Task: estimate the HSE06 result for a (110) slab of Hg₂InSe (C2/m) (3.9 Å film).
Answer: electron affinity χ 3.7 eV